Simulation summary

When half-Heusler LiZnAs (space group F-43m) is calculated with PBE+D3(BJ), the ν_VRH is 0.201, the longitudinal sound velocity vl (polycrystalline) is 5.011 km s⁻¹, the aggregate shear-wave velocity VS is 3.065 km s⁻¹ and the elastic-constant Debye temperature TD is 392.8 K.
When Hf4C3N (space group Pm-3m) is calculated with r²SCAN, the ν_VRH is 0.187, the longitudinal sound velocity vl (polycrystalline) is 6.468 km s⁻¹, the aggregate shear-wave velocity VS is 4.013 km s⁻¹ and the elastic-constant Debye temperature TD is 572.4 K.
When Ta2Mo (space group Fmmm) is calculated with PBEsol, the ν_VRH is 0.357, the longitudinal sound velocity vl (polycrystalline) is 4.636 km s⁻¹, the aggregate shear-wave velocity VS is 2.188 km s⁻¹ and the elastic-constant Debye temperature TD is 286.1 K.
When B1 TiC is calculated with PBEsol, the ν_VRH is 0.214, the longitudinal sound velocity vl (polycrystalline) is 10.15 km s⁻¹, the aggregate shear-wave velocity VS is 6.124 km s⁻¹ and the elastic-constant Debye temperature TD is 938.8 K. Experimentally, it has a Poisson's ratio of 0.182 (rock salt), a longitudinal speed of sound of 10.12 km/s (ceramic, ultrasonic pulse-echo), a transverse speed of sound of 6.1 km/s (ceramic, 96% dense, pulse-echo ultrasonic) and a Debye temperature of 929 K (300 K).